At the r²SCAN+rVV10 level, C12H10AgN5O3 in P-1 shows an effective mass of electrons of 18.00 m0.
According to DFT-r2SCAN, triclinic Sb$_2$O(SO$_4$)(TeO$_3$) in P$\bar{1}$ has an effective mass of electrons of 2.10 m0.
At the DFT-r2SCAN level, orthorhombic AgBiPtS$_3$ in P2$_1$2$_1$2$_1$ shows an effective mass of electrons of 0.78 m0.
At the DFT-r2SCAN level, tetragonal ErBi$_2$O$_4$Br in P4/mmm shows an effective mass of electrons of 0.27 m0.
At the DFT-r2SCAN level, monoclinic Rb$_2$GeO$_3$ in P2$_1$/c shows an effective mass of electrons of 0.44 m0.
According to DFT-r2SCAN, NaBaP3O9·3H2O in P-1 has an effective mass of electrons of 0.54 m0.
According to DFT-r2SCAN, orthorhombic Zn$_2$SiO$_5$ in Imm2 has an effective mass of electrons of 0.54 m0.
At the r²SCAN+rVV10 level, rhombohedral Pb$_4$SnPoS$_4$ in R3m shows an effective mass of electrons of 0.15 m0.